Computed values

| Crystal | System | Theory | Remark | Bond length N-H [Å] | Bond length N-Si [Å] | Bond length N-Hf (to the adsorbate) [Å] | Hydrogen-bond length from H to its acceptor (accepted from N) [Å] |
|---|---|---|---|---|---|---|---|
| NH2- and NH-covered beta-phase Si3N4(0001) (6.0 and 6.0 per nm², respectively) | surface N atom (bonded to H and Si, and to Hf of the adsorbate; accepting an H bond from N; 0.1 Å above the adsorbate-free surface's top heavy atom) beside the adsorbed product of the step N-Hf(NH2)(NMe2)2* + NH3 → N-Hf(NH2)2(NMe2)* + HNMe2 (earlier: Hf(NMe2)4 binds at N-H and loses NMe2 as HNMe2, then NH3 replaces the grafted group's NMe2 with NH2, releasing HNMe2), θ = 0.67 nm⁻² | r2SCAN+rVV10 | the product may have lower forms | 1.01 | 1.69 | 2.13 | 2.29 |